Task: estimate the DD-RSH-CAM with spin-orbit coupling result for Ga2GeSe (space group I-42d).
Answer: calculated band gap 1.22 eV

Q: What does r²SCANh give for In31SbO48 (space group R3) (no spin)?
A: The calculated band gap is 1.05 eV.

Task: estimate the r²SCAN+rVV10 result for ordered BiSbTe<sub>1.5</sub>Se<sub>1.5</sub> (space group R3m, rhombohedral).
Answer: calculated band gap 0.40 eV

Q: What does r²SCAN+rVV10 give for CsBi<sub>2</sub>CuS<sub>4</sub> (space group Cmc2<sub>1</sub>, orthorhombic)?
A: The calculated band gap is 0.69 eV.

Task: estimate the HSE06 hybrid DFT result for Rb<sub>2</sub>Se<sub>2</sub>S (space group Cmc2<sub>1</sub>, orthorhombic).
Answer: calculated band gap 1.86 eV

Q: What does r2SCAN meta-GGA give for Ir8As23N (space group Pm)?
A: The calculated band gap is 0.00 eV.

Q: What does HSE06 hybrid DFT give for Zn<sub>3</sub>BeTe<sub>4</sub> (space group P-43m, cubic)?
A: The calculated band gap is 2.72 eV.

Task: estimate the HSE06 hybrid DFT result for KLaSe2 (space group R-3m).
Answer: calculated band gap 3.03 eV